Calculated properties

According to MGGAC, rhombohedral LaAlO3 in R-3c (+3.6% shear strain between [1-100] and [11-20]) has a reciprocal of the direction-averaged inverse hole effective mass of 1.521 m0.
According to PBEsol, Na2Pt4SeS5 in Cm (remark: doubtful: two programs disagree under PBEsol) has a reciprocal of the direction-averaged inverse hole effective mass of 0.913 m0.
According to rVV10, C28H22O2S4 in P2_1/c (external pressure of 1 GPa) has a reciprocal of the direction-averaged inverse hole effective mass of 1.358 m0.
According to r²SCAN, Pb2SnTiO6 in Fm-3m (biaxial ε∥ = +2.25%, (001) plane) has a reciprocal of the direction-averaged inverse hole effective mass of 0.514 m0, a total energy per atom referenced to zero strain of 12.00 meV atom⁻¹ and an average in-plane stress (tensile positive) of 6.655 GPa.
According to rVV10, C8H6BrN3O2 in P-1 (+1.2% biaxial strain in the (001) plane) has a reciprocal of the direction-averaged inverse hole effective mass of 2.190 m0, a total energy per atom referenced to zero strain of 0.316 meV atom⁻¹ and an average in-plane stress (tensile positive) of 0.365 GPa.
According to HSE06+D3(BJ), C14H12N2O4 in P-1 (remark: doubtful) has a reciprocal of the direction-averaged inverse hole effective mass of 3.584 m0.
At the SCAN level, CdMgSe2 in P3m1 shows a reciprocal of the direction-averaged inverse hole effective mass of 0.498 m0.
According to LDA, Bi2CN2O2 in P-3m1 has a reciprocal of the direction-averaged inverse hole effective mass of 0.960 m0.
At the PBEsol level, LaScO3 in R-3c shows a reciprocal of the direction-averaged inverse hole effective mass of 0.820 m0.
According to TASK, InPS in C2/m has a reciprocal of the direction-averaged inverse hole effective mass of 1.327 m0.
According to PBEsol, Lu4Sn3GeO14 in R-3m (remark: doubtful) has a reciprocal of the direction-averaged inverse hole effective mass of 1.124 m0.
According to optB88-vdW, CsTlF2 in Amm2 (remark: doubtful: it relaxed to a cell whose proportions differ from the given one's by over 8%) has a reciprocal of the direction-averaged inverse hole effective mass of 0.808 m0.
At the r2SCAN+D4+SOC level, C10H10O4Te2 in P-1 (external pressure of 1 GPa) shows a reciprocal of the direction-averaged inverse hole effective mass of 1.096 m0.
At the r²SCAN level, AuCuBrI in P3m1 shows a reciprocal of the direction-averaged inverse hole effective mass of 0.433 m0.
At the rev-vdW-DF2 level, HfZr2S2Se4 in P3m1 (remark: doubtful: the gap is so narrow that the bands may be inverted) shows a reciprocal of the direction-averaged inverse hole effective mass of 0.261 m0.
According to HLE17, CuAgCdSiSe2Te2 in Ama2 has a reciprocal of the direction-averaged inverse hole effective mass of 0.600 m0.
At the r2SCAN+D3(BJ) level, C5BCl2MnO5 in Fdd2 (external pressure of 3 GPa) (remark: doubtful) shows a reciprocal of the direction-averaged inverse hole effective mass of 6.497 m0.
According to r²SCAN, NaAg2AlF6 in Fm-3m (external pressure of 6 GPa) (remark: doubtful: two programs disagree under PBEsol) has a reciprocal of the direction-averaged inverse hole effective mass of 2.870 m0.
At the LDA level, Cd3ZnTe4 in P-43m shows a reciprocal of the direction-averaged inverse hole effective mass of 0.128 m0.
At the r²SCAN level, SrZn2O3 in Immm shows a reciprocal of the direction-averaged inverse hole effective mass of 1.039 m0, a shear modulus (VRH average) of 60.61 GPa, an E_Hill of 158.0 GPa, an isotropic Poisson ratio (VRH) of 0.303 and a longitudinal sound speed in the polycrystalline material of 5.986 km s⁻¹.
At the PBEsol level, BeMg3TeS3 in Amm2 shows a reciprocal of the direction-averaged inverse hole effective mass of 0.460 m0, a shear modulus (VRH average) of 20.16 GPa, an E_Hill of 54.14 GPa, a median photon energy of the optical transitions of 6.128 eV and an isotropic Poisson ratio (VRH) of 0.343.
According to PBEsol, Mg4ZnSeTe4 in Cm (+2.25% biaxial strain in the (001) plane, other dimensions held) (remark: doubtful) has a reciprocal of the direction-averaged inverse hole effective mass of 0.375 m0.
At the PBEsol level, Zr3Si5C8 in P3m1 shows a reciprocal of the direction-averaged inverse hole effective mass of 0.337 m0.
According to r²SCAN, MgZnAg4Si2S8 in Amm2 (remark: doubtful) has a reciprocal of the direction-averaged inverse hole effective mass of 1.150 m0.
According to HSE06+D3, C2H6N10O2 in P-1 (remark: doubtful) has a reciprocal of the direction-averaged inverse hole effective mass of 4.043 m0.
According to SCAN, La2AgAuO4 in P-1 (remark: doubtful) has a reciprocal of the direction-averaged inverse hole effective mass of 0.846 m0.
At the mTASK level, wurtzite CdTe shows a reciprocal of the direction-averaged inverse hole effective mass of 0.289 m0. Measurements on CdTe (zincblende, F-43m) find a hole mass of 0.75 m_e (300 K).
At the rev-vdW-DF2 level, Ga2SeS in R3m shows a reciprocal of the direction-averaged inverse hole effective mass of 0.297 m0.
According to HLE17, wolframite-type InVO4 (biaxial ε∥ = +2.4%, (001) plane) has a reciprocal of the direction-averaged inverse hole effective mass of 1.557 m0.
According to SCAN+rVV10, TlYbS2 in P6_3/mmc (remark: 4f levels left out) has a reciprocal of the direction-averaged inverse hole effective mass of 0.347 m0.
According to r2SCAN+D3(BJ), CH3Cl in P2_1/c (external pressure of 4 GPa) has a reciprocal of the direction-averaged inverse hole effective mass of 1.901 m0.
At the r²SCAN level, NaLi3Nb4O12 in Im-3m (remark: doubtful) shows a reciprocal of the direction-averaged inverse hole effective mass of 1.595 m0.